Computed values

hexagonal diamond Si (space group P6$_{3}$/mmc) by DFT (PBEsol) → calculated smallest direct gap 0.958 eV; vs measured: Si (phase not stated): smallest direct gap 3.4 eV (4.2 K, at the Γ point)
BiSbTe$_{3}$ (space group P2$_{1}$/m), two-dimensional crystal, 2 layers by SCAN → electron affinity 4.42 eV
MgIn$_{2}$SnN$_{4}$ (space group Pm) by DFT (PBEsol) → energy of formation -0.18 eV/atom
SnGeSi(010) surface (space group Cm), 8.4 Å film, hydrogen-capped by HSEsol → calculated band gap 1.80 eV